Simulation summary

compound, symmetry, system, method, remark, result
GaRu₄Y₅, "P4/mmm, No. 123", -, PET-OMAD-S (machine-learned potential), -, lowest optical phonon frequency at Γ (imaginary shown as negative) 40.57 1/cm
Zn₃MgO₄, "Pmc2₁, No. 26", "P_O defect (site 3 of 4), 1 out of 16", DFT (LDA), doubtful, M_tot per cell 0.119 μ_B; largest local spin magnetic moment μ_spin 0.067 μ_B
NbS₂Br₂, "C2/m, No. 12", "sheet, 3-layer stack", DFT (LDA), -, electron affinity χ 4.30 eV
PdTe₂ (palladium ditelluride), "P3̄m1, No. 164", -, LDA (VWN), -, N(E) within ~0.4 eV of EF 0.500 states/eV per atom
WN2, P6422, "(11-20) surface, 6.8 Å film", HISS+SOC, doubtful: the gap is so narrow that the bands may be crossed or inverted, computed minimum direct energy gap 0.108 eV
Pt₂La₂SbP, "P3m1, No. 156", -, optB88-vdW, -, N(E) within ~0.2 eV of EF 0.419 states/eV per atom
Ga₃InSc₄N₈, "P3m1, No. 156", "Va_N⁰ defect (site 8 of 8), supercell of 48 atoms", r2SCAN+rVV10, -, M_tot per cell 1 μ_B; largest local spin magnetic moment μ_spin 0.072 μ_B
SnSi2Ge3, P63mc, "neutral Si vacancy (site 2 of 2), 36-atom cell, from the pure elements", MACE-MPA-0 (machine-learned potential), -, defect formation enthalpy ΔHf 0.27 eV
MgHg2Zn2Se5, I-4m2, -, MACE-MPA-0 (machine-learned potential), -, average volume per atom 27.2 Å3/atom
GaPt₂Mg₄Si, "P6̄m2, No. 187", "(112̄0) surface, 8.6 Å thick layer", r2SCAN+SOC, -, N(E) within ~0.2 eV of EF 0.305 states/eV per atom
HfPt2Au, P4/mmm, -, MACE-MPA-0 (machine-learned potential), -, incompressibility 198 GPa
LaAg6Al2, P4/mmm, -, DFT-r2SCAN, -, N(E) within ~0.4 eV of EF 0.404 states/eV per atom